Simulation summary

r²SCAN run on NaCl (R3m) finished: density = 1.42 g/cc, decomposition energy (negative if stable) = 96 meV/atom, cohesive energy (E_coh) = 3.19 eV per atom [experimental value: NaCl (Fm-3m): cohesive energy 153.2 kcal/mol (experimental atomization energy per formula unit); NaCl (rock salt, Fm-3m): density 2.2 g/cm³ (290 K)]
r²SCAN+rVV10 run on Li5Pd6In5 (R-3m) finished: density = 8.07 g/cc, decomposition energy (negative if stable) = 10 meV/atom, cohesive energy (E_coh) = 3.57 eV per atom, total DOS at the Fermi energy = 0.31 per eV per atom
r²SCAN+U run on Ni3UO6 (I4/mmm) finished: density = 7.54 g/cc, decomposition energy (negative if stable) = 110 meV/atom
r²SCAN run on Ag2NiO2 (P-31m) finished: density = 8.16 g/cc, decomposition energy (negative if stable) = 2 meV/atom, cohesive energy (E_coh) = 3.86 eV per atom, total DOS at the Fermi energy = 0.17 per eV per atom
r²SCAN run on Ca6GaSiN2 (Fm-3m) finished: density = 2.72 g/cc, cohesive energy (E_coh) = 3.71 eV per atom
r²SCAN run on MgBe5P4 (R3m) finished: density = 2.32 g/cc, cohesive energy (E_coh) = 3.84 eV per atom
GGA-PBE run on Li2Ni3Al7 (P-3m1) finished: density = 3.99 g/cc, cohesive energy (E_coh) = 3.81 eV per atom, total DOS at the Fermi energy = 0.25 per eV per atom
r²SCAN+rVV10 run on LiGaTe2 (P-42c) finished: density = 4.72 g/cc, decomposition energy (negative if stable) = 15 meV/atom, cohesive energy (E_coh) = 3.12 eV per atom
r²SCAN+rVV10 run on Ag2Fe2Cr3O13 (C2) finished: density = 4.50 g/cc, decomposition energy (negative if stable) = 60 meV/atom, cohesive energy (E_coh) = 4.71 eV per atom
r²SCAN run on NbReB (P-62m) finished: density = 12.80 g/cc, cohesive energy (E_coh) = 7.29 eV per atom, total DOS at the Fermi energy = 0.64 per eV per atom
r²SCAN run on LiGd2MgAl2 (C2/m) finished: density = 4.96 g/cc, decomposition energy (negative if stable) = 36 meV/atom, cohesive energy (E_coh) = 3.38 eV per atom, total DOS at the Fermi energy = 0.41 per eV per atom
r²SCAN run on RbAg3Se2 (C2/m) finished: density = 6.24 g/cc, decomposition energy (negative if stable) = -14 meV/atom, cohesive energy (E_coh) = 2.92 eV per atom